DFT results

clean GaN(10$\bar{1}$0), etch step *NH + HCl(g) → Cl (on 1 Ga) + *NH-H (HCl splitting its H-Cl bond; once the site has reacted with 1 HCl), 0.99 nm² cell by r2SCAN+rVV10 => equilibrium length of the product's new N-H bond 1.03 Å